* barium copper fluoride Ba$_2$Cu$_5$F$_{14}$ (C2/c, #15), neutral V$_\text{Ba}$, Ba-rich limit: r²SCAN formation enthalpy 10.9 eV
* Nb$_2$(PO$_4$)$_3$ (C2/c, #15), neutral V$_\text{Nb}$, Nb-rich limit: r²SCAN formation enthalpy 7.0 eV
* SnTaS2 (P63/mmc), neutral Ta vacancy, Ta-rich: r²SCAN formation enthalpy 4.3 eV
* calcium copper iridium oxide CaCu$_3$Ir$_4$O$_{12}$ (Im-3, #204), neutral V$_\text{Cu}$, Cu-rich limit: r²SCAN formation enthalpy 2.0 eV
* chalcopyrite CdGeP$_2$ (I-42d, #122), neutral V$_\text{Cd}$, Cd-rich limit: r²SCAN formation enthalpy 2.8 eV
* manganese vanadium fluoride Mn$_2$VF$_6$ (P4$_2$/mnm, #136), neutral v$_\text{F}$, Wyckoff position 4f at (0.3, 0.3, 0), in the F-rich limit: r2SCAN+U formation enthalpy 6.0 eV
* quartz-type BPO$_4$ (P3$_1$21, #152), neutral V$_\text{B}$, B-rich limit: r²SCAN formation enthalpy 12.2 eV
* intermetallic Ni$_3$Sn$_4$ (R-3m, #166), neutral V$_\text{Ni}$, Wyckoff 6c, x = 0, y = 0, z = 0.1, nickel-rich: r²SCAN formation enthalpy 1.0 eV
* AgSn2(PO4)3 (R-3c), neutral Ag vacancy, Ag-rich: r²SCAN formation enthalpy 1.1 eV
* body-centered cubic Al, neutral V$_\text{Al}$, Al-rich limit: r²SCAN formation enthalpy 0.0 eV [lab value: Al (Fm-3m): vacancy formation energy = 0.66 eV (recommended monovacancy formation enthalpy)]
* calcium arsenide Ca$_5$As$_3$ (P6$_3$/mcm, #193), neutral V$_\text{As}$, As-rich limit: r2SCAN+rVV10 formation enthalpy 4.3 eV
* Ca2Cu2Ag (C2/c), neutral Cu vacancy, Cu-rich: r²SCAN formation enthalpy 0.4 eV
* Cu$_3$TaSe$_3$S (R3m, #160), neutral V$_\text{Ta}$, Ta-rich limit: r²SCAN formation enthalpy 5.6 eV
* calcium ruthenium iridium oxide Ca$_2$RuIrO$_6$ (C2/m, #12), neutral V$_\text{Ca}$, Ca-rich limit: r²SCAN formation enthalpy 6.5 eV
* hafnium titanium nitride HfTi$_5$N$_5$ (C2/m, #12), neutral V$_\text{N}$, Wyck. 2b, frac. coords. 0 0.5 0, N-rich environment: r²SCAN formation enthalpy 3.3 eV
* lithium iron nitride Li$_3$FeN$_2$ (Ibam, #72), neutral V$_\text{N}$, N-rich limit: r²SCAN formation enthalpy 3.0 eV